{"compound": "Mo₃SSe₅", "space_group": "#8", "system": "ultrathin sheet, 1L nanosheet", "method": "HSE06@PBE", "remark": "doubtful", "ionization potential [eV]": 5.35}
{"compound": "PbS", "system": "neutral sulfur vacancy defect (v_{S}) in a sheet, supercell of 36 atoms", "method": "HSEsol", "remark": "doubtful", "ionization potential [eV]": 3.77}